First-principles data

Crystal; Case; Method; Remark; Isotropic ¹¹⁵In hyperfine coupling [MHz]; Principal ¹¹⁵In hyperfine value (smallest in size) [MHz]; Principal ¹¹⁵In hyperfine value (middle in size) [MHz]; Principal ¹¹⁵In hyperfine value (largest in size) [MHz]
amorphous phase of In-Ga-Zn-O with 3:1:1 cation stoichiometry; "In atom (neighbours O at 2.07, 2.15, 2.21 and 2.34 Å; nearest metal In at 3.02 Å; 2.2 Å from the defect) with the most spin in its sphere at an O vacancy holding one H (charge 0; as H on metal; the missing O was bonded to 1 In and 3 Zn; nearest metals Zn at 2.0 Å, Zn at 2.0 Å, In at 2.2 Å, Zn at 2.8 Å and In at 3.0 Å)"; LAK on r2SCAN geometries; "not checked against measurements; a learned potential made the glass; it may ionize in a larger cell; the isotropic part lacks core polarization; this form is never the stable one in HSE06"; 2283; 2220; 2227; 2401
melt-quenched amorphous InGaZnO₄ (quench rate 3 K/ps); "In atom (neighbours O at 2.04, 2.07, 2.09, 2.11 and 2.34 Å; nearest metal Zn at 3.04 Å; 3.65 Å from the defect) at an O vacancy holding one H (charge 0; as H on metal; the missing O was bonded to 1 In and 2 Ga; nearest metals Ga at 1.8 Å, Ga at 2.2 Å, In at 2.4 Å, In at 3.2 Å and In at 3.7 Å)"; DFT-r2SCAN; "not checked against measurements; a learned potential made the glass; it may ionize in a larger cell; this method's Ga and In couplings were 30 to 70% too small in two measured radicals; the isotropic part lacks core polarization; this form is never the stable one in HSE06"; 190; 187; 188; 194
amorphous phase of In-Ga-Zn-O with 1:2:1 cation stoichiometry; "In atom (neighbours O at 2.08, 2.12, 2.22, 2.26 and 2.34 Å; nearest metal Ga at 2.98 Å; 3.16 Å from the defect) at an O vacancy holding one H (charge 0; as H on metal; the missing O was bonded to 2 In and 1 Ga; nearest metals Ga at 2.0 Å, In at 2.1 Å, In at 2.2 Å, In at 3.2 Å and Zn at 3.3 Å)"; DFT-r2SCAN; "not checked against measurements; a learned potential made the glass; it may ionize in a larger cell; this method's Ga and In couplings were 30 to 70% too small in two measured radicals; the isotropic part lacks core polarization; this form is never the stable one in HSE06"; 1149; 1129; 1129; 1188
In-Zn-O in the amorphous phase (In:Zn at. ratio 1:1); "In atom (neighbours O at 2.12, 2.15, 2.16, 2.18 and 2.23 Å; nearest metal Zn at 3.01 Å; 4.53 Å from the defect) at an O vacancy holding one H (charge 0; as H on metal; the missing O was bonded to 1 In and 2 Zn; nearest metals Zn at 1.6 Å, In at 2.1 Å, Zn at 2.3 Å, In at 2.9 Å and Zn at 3.4 Å)"; DFT-r2SCAN; "not checked against measurements; a learned potential made the glass; this method's Ga and In couplings were 30 to 70% too small in two measured radicals; the isotropic part lacks core polarization; this form is never the stable one in HSE06"; 87.6; 82.3; 82.7; 97.8